First-principles data

Q: What does DFT-HSE06 give for Tl2OsBr6 (I4/mmm)?
A: The computed energy gap is 1.31 eV.

Task: estimate the r2SCAN+rVV10 result for Cs2HgO2 (I4/mmm).
Answer: computed energy gap 2.46 eV

Task: estimate the DFT-r2SCAN result for Ca2La2Y (P-3m1).
Answer: computed energy gap 0.00 eV

Task: estimate the r2SCAN+rVV10 result for C7H4N2O2Se (P2_1).
Answer: computed energy gap 2.24 eV

Task: estimate the DFT-HSE06 result for C12H12N4 (C2/c).
Answer: computed energy gap 1.88 eV

Q: What does DFT-r2SCAN give for samarium metaphosphate (C222_1) (remark: 4f levels left out)?
A: The computed energy gap is 6.34 eV.

Task: estimate the DFT-r2SCAN result for Ag2MnS3 (Cc).
Answer: computed energy gap 0.00 eV

Task: estimate the DFT-r2SCAN result for GaSnF4 (C2/m).
Answer: computed energy gap 3.74 eV